compound  case  functional  length of the Ga–F bond formed in the reaction, in the product geometry [angstrom]  length of the As–H bond formed in the reaction, in the product geometry [angstrom]
GaAs(100)-(2×2) terminated by As dimers each carrying one H  etch step *Ga + *AsH + HF(g) + NH3(g) → *Ga-F + *AsH-H + NH3(g) (HF splitting its H-F bond over Ga and AsH, with NH3 as the proton's relay), simulation cell with a 1.28 nm² cross-section parallel to the surface  r²SCAN+rVV10  2.05  1.52